With HSE06 with r2SCAN's spin-orbit shift, we obtain for monolayer PbFI stacked on monolayer phosphorene a theoretical energy gap of the bottom layer of 1.55 eV and a theoretical energy gap of the top layer of 2.77 eV.
Calculations on a hexagonal CdSe (10-10)/cubic Rb2TeCl6 (100) stack, coincidence cell 3 with r2SCAN+rVV10 with HSE06 band edges yield a valence-band offset (film minus the substrate) of 1.31 eV and a conduction-band offset (film minus the substrate) of -0.305 eV.